DFT results

## orthorhombic ZrTiTa2V4Ge4 in Pmm2, No. 25, 2 + 2 superlattice
r2SCAN results
average bond length from Zr to its 5 closest atoms: 2.717 Å